Simulation summary

formula	symmetry	theory	modulus of rigidity [GPa]	elastic modulus [GPa]
La4Ni3Ir	Pm	r2SCAN	12	35
HfAlSi	Cmcm	r2SCAN	78	193
Hf4TlGaPbN2	P3m1	r2SCAN	61	155
NaZn7Ge8As15Se	P1	r2SCAN	36	91
3R delafossite YCuO2	-	r2SCAN	37	101
Ba7Ta6O21	R-3m	r2SCAN+rVV10	78	199
hollandite iridium oxide	-	r2SCAN	45	124
Bi2Zr5O13	P21/c	r2SCAN	65	162
alpha-zinc pyrovanadate	-	r2SCAN	32	81
Sc2GaAlO6	P21/c	r2SCAN	111	285
Zr3Ta2C2N2	P-3m1	r2SCAN	154	384
W2Ni15AlSb2	R-3m	r2SCAN	83	221